Simulation summary

At the PBEsol ΔSCF on r²SCAN+rVV10 geometries level, a Se atom (bonded to 2 H, and to Hf of the surface) of intact adsorbed H2Se on OH-terminated amorphous HfO2 (6.7 OH nm⁻²) (surface coverage 0.84 nm⁻²) (remark: its lab check passed, but had no case like this; one small patch, and a learned potential made the glass; its calibration, in a metal, may not carry over) shows a core-level Se 3d5/2 binding energy (from the vacuum level of the adsorbate-free surface, calibrated to one measured line) of 60.63 eV.
At the rev-vdW-DF2//r²SCAN+rVV10 level, hydroxylated rutile SnO2(110), with 4.7 terminal OH and 4.7 bridging OH per nm², after replacing 7.0 OH per nm² by Br (1.29 nm² cell) (remark: sensitive to the slab's thickness) shows a shift of the vacuum level from the unmodified surface (against the potential deep in the slab) of 0.12 eV.